At the PET-MAD-S 1.6 (machine-learned potential) level, KRb3Cl4F4 (space group Amm2) shows a transverse sound velocity v_t of the polycrystalline aggregate of 1.671 km s⁻¹ and a Debye temperature from elastic wave velocities of 193.6 K.

At the DFT (PBEsol) level, monoclinic In2Ga2PSbN2 (space group Pm) shows a transverse sound velocity v_t of the polycrystalline aggregate of 2.348 km s⁻¹ and a Debye temperature from elastic wave velocities of 293.7 K.

At the DFT (PBEsol) level, monoclinic Lu4N2Te2Se (space group C2/m) shows a transverse sound velocity v_t of the polycrystalline aggregate of 2.100 km s⁻¹ and a Debye temperature from elastic wave velocities of 245.9 K.

At the HISS level, orthorhombic Zr2AgIn (space group Pmmm) shows a transverse sound velocity v_t of the polycrystalline aggregate of 2.422 km s⁻¹ and a Debye temperature from elastic wave velocities of 292.6 K.